First-principles data

formula	symmetry	theory	ΔEf [eV/atom]
Ba₂CaGa₂	R3̄m, No. 166	r²SCAN	-0.37
HfRhCuGa	F-43m	r²SCAN	-0.57
AgAs₂InSe₆	P3̄1c, No. 163	r2SCAN+rVV10	-0.20
Mg2Ag2Zn3	C2/m	r²SCAN	-0.10
NY₂	P3̄m1, No. 164	r2SCAN+rVV10	-1.29
B₃FeMo₄	I4/mcm, No. 140	r²SCAN	-0.39
Ti10AlSb5	I422	r²SCAN	-0.58
Cl₁₄CsV	C2, No. 5	r2SCAN+rVV10	-0.79
Li4Y3MnSe8	R-3m	r²SCAN	-1.69
Cu₂MgPdSc₄	R3̄m, No. 166	r²SCAN	-0.34
KO₈PSb₂	C2/c, No. 15	r²SCAN	-1.93
CaMg5Sn6	C2/m	r²SCAN	-0.18
ErTe₂Tl	R3̄m, No. 166	r2SCAN+rVV10	-1.22
AuHf₄N₂P	P6̄m2, No. 187	r²SCAN	-1.37
CrMn2Zn	P4/mmm	r²SCAN	-0.06
CoCrMg₁₄O₁₆	Pmmm, No. 47	r2SCAN+U	-2.85
CoNbZr	Ima2, No. 46	r²SCAN	-0.09
L10 IrNb	-	r²SCAN	-0.59
NiO₄V	Cmcm, No. 63	r2SCAN+U	-1.69
Cu5In	Cmmm	r²SCAN	0.02
CuPd₆Sb₂	C2/m, No. 12	r²SCAN	-0.35
O₈OsSr₄Ti	Cmmm, No. 65	r²SCAN	-2.82
IrNb₆Ta	Pm3̄, No. 200	r²SCAN	-0.23
Ag₂F₆Zr	C2/c, No. 15	r²SCAN	-2.80
C10H12AgN7O3	P-1	r2SCAN+rVV10	-0.10
AgInLa₄	P4/mmm, No. 123	r²SCAN	-0.30
ClInO₄Sb₂	P4/mmm, No. 123	r²SCAN	-1.50
La₄Pt₂Ru	Pbam, No. 55	r²SCAN	-0.84
V3F10	Pmma	r2SCAN+U	-3.06
RbNaPb2I6	R3	r2SCAN+rVV10	-1.04
MnPb₄S₁₄Sb₆	P2₁/c, No. 14	r²SCAN	-0.50
RbAgYBr5	C2/c	r2SCAN+rVV10	-1.66